First-principles data

crystal; symmetry; case; theory; remark; result
second transition state in the aqueous cleavage of the Si-H bond of Si(NH2)3-H (a cluster model of hydrogen-rich nitride or polysilazane) by water; -; "3 further explicit waters, in pure water, associative path; at this point: Si-O forms and 2 H transfers"; B3LYP-D4/C-PCM; -; "Si(central)–H(leaving) bond length 1.494 angstrom; abs(ν_imag) 115 1/cm; length of the forming Si–O bond 2.329 angstrom; angle between the incoming and leaving groups at the reaction center 76 deg"
unsupported (111) nanosheet comprising 5 cationic layers of orthorhombic Pca21-Hf0.5Zr0.5O2; -; polar c axis, layer-by-layer Hf/Zr ordering, 1 adsorbed HCl per face per 45 Å² surface unit cell; one-shot HSE06 on r2SCAN+rVV10 orbitals and geometries; "not checked against measurements; sensitive to the arrangement of H; the k-mesh can miss a band edge"; "ionization energy (IE) of the surface toward which the polarization points 6.94 eV; ionisation energy I of the surface with negative bound charge 8.54 eV; electron affinity χ of the positively poled surface 2.82 eV; E_vac − E_CBM at the negative polar face 4.42 eV; calculated band gap (counting any surface states) 4.12 eV"
a-HfO2 with OH coverage of 6.7 nm⁻²; -; "surface Hf atom (bonded to 6 O, and to N of the adsorbate; 3.2 Å below the adsorbate-free surface's top heavy atom) beside intact adsorbed NMe3, coverage = 0.84/nm2"; r2SCAN+rVV10; one small patch, and a learned potential made the glass; "distance from Hf to its nearest bonded O neighbour 2.02 angstrom; Hf-O bond length (max) 2.27 angstrom; d(Hf–N_ads) 2.56 angstrom"
single Ir atom on free-standing ML 1H-MoS2 with a pair of nearest-neighbour vacant S columns; -; saddle-point geometry for through-sheet diffusion; r2SCAN+rVV10; -; "d⊥ from the sheet mid-plane 0.09 angstrom; q_Bader(Ir) -0.73 e; Hirshfeld magnetic moment of Ir 0.04 μ_B; net magnetic moment (spin) 1 μ_B; minimum Ir–Mo separation 2.30 angstrom; distortion energy of the sheet 2.86 eV"
a Si vacancy near the interface of pseudomorphic Si0.5Ge0.5 on Si(001); -; 7.7 Å into the Si0.5Ge0.5 from interface 1, at a site bonded to 2 Ge + 2 Si; HSE; "one site in one model; this method missed its lab check"; "trap energy ET − EV for the 0/-1 transition, with respect to the Si0.5Ge0.5 valence band 0.40 eV; trap depth below the Si0.5Ge0.5 conduction band edge, 0/-1 transition 0.34 eV; 0/-1 CTL with respect to the VBM of Si 0.91 eV; Ec − E(0/-1), Si 0.22 eV; trap energy ET − EV for the -1/-2 transition, with respect to the Si0.5Ge0.5 valence band 0.65 eV; trap depth below the Si0.5Ge0.5 conduction band edge, -1/-2 transition 0.09 eV"
Ni-site Al in the asymmetrical (1 -4 1)/(-11 -4 5) GB (Σ27, 35.4°) of NiAl with the CsCl structure; -; antisite coverage 1.92 atoms/nm², most stable arrangement identified; GGA-PBEsol; not checked against measurements; mean E_seg per antisite atom (vs. substitutional site in bulk NiAl, negative = bound) -1.66 eV
single Mo adatom on W(110) with Zr in a quarter of its top layer; -; -; transition-state theory on RPBE with r2SCAN+rVV10's prefactor; "not checked against measurements; the added element's arrangement is assumed"; "site-to-site jump frequency per path along the easiest direction at 25 °C 2e-22 s⁻¹; site-to-site jump frequency per path along the easiest direction at 100 °C 1.9e-15 s⁻¹; site-to-site jump frequency per path along the easiest direction at 250 °C 1.7e-07 s⁻¹; site-to-site jump frequency per path along the easiest direction at 400 °C 0.0043 s⁻¹"
amorphous Al2O3 on amorphous InGaZn4O7; -; "O atom (bonded to 2 Al at 1.73 to 1.78 Å and 1 Zn at 2.10 Å; 2.6 Å from the defect's centre; 0.2 Å into the amorphous InGaZn4O7 from the interface) at C on O's site with added H (charge -1; 1.6 Å into the amorphous InGaZn4O7 from the interface) in a stack"; r2SCAN ΔSCF on HSE06 geometries; "atoms' shifts narrowly missed their lab check; one small model of the interface; a lower structure may be missing"; O 1s BE shift (reference: mean peak position inside the amorphous InGaZn4O7, defect absent) -0.29 eV
dissociation of adsorbed TiI4 into adsorbed TiI3 and I on the Si-terminated (111) surface of C54-phase TiSi2 with 8.8 preadsorbed Si atoms per nm²; -; in-plane cell area 1.36 nm²; rev-vdW-DF2; this method missed its lab check on clean surfaces' barriers; "ETS − EIS, with the adsorbed reactant as initial state 0.17 eV; ETS − E(gas-phase reactant) -0.76 eV"
amorphous In-Ga-Zn oxide (In:Ga:Zn = 2:1:2); -; "O vacancy (charge +1; the missing O was bonded to 1 In and 3 Zn; nearest metals In at 2.2 Å, Zn at 2.2 Å, Zn at 2.3 Å, Zn at 2.5 Å and Zn at 3.7 Å)"; HSE06 on r2SCAN geometries; "not checked against measurements; a learned potential made the glass; it may ionize in a larger cell; this form is never the stable one in HSE06"; "square root of the second central moment of the full EPR spectrum due to In, Ga and H hyperfine interactions 529.7 mT; residual In, Ga and H hyperfine-induced ESR width without the dominant nucleus (SD of the full spectrum about its centre) 22.0 mT; spin delocalization (participation ratio, fraction of the ~160-atom cell) 0.031"
gaseous RuBr2(CO)3; -; name: dibromotricarbonylruthenium; ωB97M-V without VV10//ωB97X-D3(BJ); -; μ 4.94 D
a rearranged form of amorphous InGaZnO4 with OH, after adsorbing 3.4 HF per nm²; -; 1.16 nm² cell; r2SCAN+rVV10; "a rebuilt layer, which a real surface needn't reach; from a provisional projection; one patch of a glass that a learned potential made"; "mean F-Ga ICOHP for added fluorine bonded to 1 Ga -5.90 eV; mean ICOBI per F–Ga bond, added F with 1 Ga neighbors 0.52"
reaction Rh(EtCp)(chd)(g) + 13 (CH3)2NNH2(g) → Rh(s) + 13 CH3NCH2(g) + 13 HCN(g) + 43/2 H2(g); -; chd: 1,3-cyclohexadiene; r2SCAN+rVV10//rev-vdW-DF2; this method missed its lab check, putting depositions too far uphill; "reaction energy without zero-point or thermal corrections 27.82 eV; ΔG_rxn (200 °C, each gas at 1 bar) -1.88 eV; ΔG_rxn (300 °C, each gas at 1 bar) -6.75 eV; ΔG_rxn (400 °C, each gas at 1 bar) -11.70 eV"
cross-layer V_Se–P_Se complex in freestanding single-layer 2H-WSe2; -; -; HSE; not checked against measurements; binding energy for neutral defects (positive if bound) 0.20 eV
CH3NH* → CH3* + NH* on Cu(111); -; -; RPBE//rev-vdW-DF2; -; ETS − EIS, with the adsorbed reactant as initial state 1.77 eV
polar orthorhombic (Pca21) Hf0.25Zr0.75O2; -; stress-free, one quasi-random Zr24Hf8O64 cell, lowest unconstrained path found for polarization reversal in 32 formula units; HSE06 on r2SCAN+rVV10 geometries; "not checked against measurements; its saddle is one of uniform reversal"; polarization switching barrier 49.4 meV per formula unit
Ni5Al3; Cmmm; interstitial Cl atom (Cl_i), with b the longer of the a and b axes; PBEsol + defect scattering theory; "not checked against measurements; a host atom left its site as it relaxed"; Δρ0,avg/c in the dilute limit 35.3 μΩ cm per at.%
HfSiO4; I41/amd; Al on Si's site next to interstitial H, charge 0, C1 symmetry, atom: the defect's H, with 1 O and 1 Hf as neighbours; r²SCAN; -; "Einstein frequency along the stiffest axis (all other atoms fixed) 3286 1/cm; single-atom vibrational frequency along the axis of intermediate stiffness with all other atoms frozen 1135 1/cm; lowest principal Einstein frequency of the atom with the rest of the lattice held fixed 731 1/cm"
gas-phase reaction AsEt3 → AsHEt2 + C2H4; -; -; CCSD(T)//PBE0-D3(BJ); not checked against measurements; reaction enthalpy at 298 K 108.0 kJ mol⁻¹
the gas-phase reaction MoO2Br2 + SiH(OSiH3)3 → MoO2(Si(OSiH3)3)Br + HBr; -; "second reactant: a molecular model of a hydride; surface modeled: silica"; ωB97X-D3(BJ); -; "length of the newly formed H–Br bond in the second product 1.42 angstrom; MBO(H–Br) for the new bond in the second product 0.99"
bare Ir(111); -; "Si atom (in Cl2Si; bonded to 2 Cl, and to 3 Ir of the surface) of reacted SiH2Cl2 (split into Cl2Si (on Ir) and 2 × H (on Ir)), coverage 0.98 per nm²"; r2SCAN ΔSCF on r2SCAN+rVV10 geometries; "its lab check passed, but had no case like this; other products may be lower"; Si 2p3/2 binding energy (referenced to the Fermi level, calibrated to one measured line) 100.67 eV
clean TiN(100) surface after uptake of 8.4 Br atoms/nm²; -; reaction 1/2 Br2(g) → Br(surface), surface area of 0.71 nm² per cell; r2SCAN+rVV10; not checked against measurements; "average reaction energy from zero to this coverage -1.90 eV; mean reaction energy between 5.6 nm⁻² and this coverage -1.13 eV"
CH3NH/Mo3Si(110) (Si-terminated); -; -; rev-vdW-DF2; this method missed its lab check; formation energy relative to CH4(g), NH3(g) and H2(g) -0.03 eV
polar orthorhombic (Pca21) HfO2 with Ga on 12.5% of the cation sites and Nb on 12.5% of the cation sites; -; stress-free, Hf24Ga4Nb4O64 SQS supercell, one configuration; r²SCAN; not checked against measurements; ⟨ε∞⟩ 4.84
gaseous SiOCl; -; name: chlorooxosilicon; ωB97M-V//ωB97X-D3(BJ); -; "energy of the relaxed cation relative to the cation at the neutral geometry -0.97 eV; energy of the relaxed anion relative to the anion at the neutral geometry -0.55 eV"
Fe adatom on free-standing 1H-WSe2 monolayer with a W monovacancy; -; -; HSE06+rVV10 on r2SCAN+rVV10 geometries; the same calculation in r2SCAN+rVV10 missed its lab check; "adsorption energy at the most stable site, relative to the isolated atom (positive = bound) 7.39 eV; energy at the global minimum site vs. adatom on the pristine sheet -7.05 eV"
c-[C(CH)CHCHCHCHCH]* + O* → c-[C(C)CHCHCHCHCH]* + OH* on Mo(110); -; -; optB88-vdW//rev-vdW-DF2; the same calculation in rev-vdW-DF2 missed its lab check; activation energy relative to the separately adsorbed reactants 1.38 eV
alpha-Al2O3; -; Pb atom occupying an Al lattice site (PbAl), net charge +1 per defect, number density 1 x 10^20/cm^3, scattering by free charge carriers excluded; HSE06 (partly with r2SCAN force constants) + T-matrix and Boltzmann transport; "the same calculation in r2SCAN missed its lab check on dopants that give free carriers; the defect's scattering is probably a little low"; "avg. phonon-defect scattering rate (ΔIFC only, f = 2 THz) 0.30 ns⁻¹; avg. phonon-defect scattering rate (ΔIFC only, f = 3 THz) 1.7 ns⁻¹; avg. phonon-defect scattering rate (ΔIFC only, f = 4 THz) 6.0 ns⁻¹; avg. phonon-defect scattering rate (ΔIFC only, f = 6 THz) 55 ns⁻¹; avg. phonon-defect scattering rate (ΔIFC only, f = 8 THz) 110 ns⁻¹; avg. phonon-defect scattering rate (ΔIFC only, f = 12 THz) 140 ns⁻¹"
clean p(2×2)-reconstructed Si(100) surface with asymmetric (buckled) dimers after uptake of 3.4 HF/nm²; -; surface area of 1.18 nm² per cell; r2SCAN+rVV10; -; number of back bonds broken in the simulation cell 0.0
gas-to-solid reaction forming one Ru(s) from RuCl4(g) and 2/3 Al(CH3)3(g), with 2/3 AlCl3(g) and 2 CH3Cl(g) as by-products; -; -; optB88-vdW//rev-vdW-DF2; this method missed its lab check, putting depositions too far uphill; "reaction energy without zero-point or thermal corrections -3.39 eV; ΔG_rxn (200 °C, each gas at 1 bar) -3.73 eV; ΔG_rxn (300 °C, each gas at 1 bar) -3.81 eV; ΔG_rxn (400 °C, each gas at 1 bar) -3.88 eV"
an isolated pair of neutral Mg atoms; -; lowest electronic state found, head-on collision, by centre-of-mass energy; scalar-relativistic r2SCAN; not checked against measurements; "classical turning point at 1000 eV 0.3459 angstrom; classical turning point at 3000 eV 0.2116 angstrom"
amorphous In-Ga-Zn-O (In:Ga:Zn = 4:2:3); -; "O atom (bonded to 2 In and 2 Zn; 3.32 Å from the defect) at an O vacancy holding one H (charge -1; as H on metal; the missing O was bonded to 1 In, 1 Ga and 1 Zn; nearest metals Ga at 1.4 Å, In at 1.8 Å, Zn at 2.2 Å, In at 3.2 Å and Zn at 3.3 Å)"; r²SCAN; "not checked against measurements; a learned potential made the glass; it may ionize in a larger cell; metals trap two of the electrons, and in HSE06 such forms are almost never as stable as charge +1; without the cell's charged background, about 0.2 eV higher per unit of positive charge; with the core hole its sign may differ"; "initial-state O 1s core-level binding energy shift relative to the O average in the defect-free film 0.24 eV; initial-state O 1s core-level binding energy shift relative to the same atom in the defect-free structure 0.09 eV"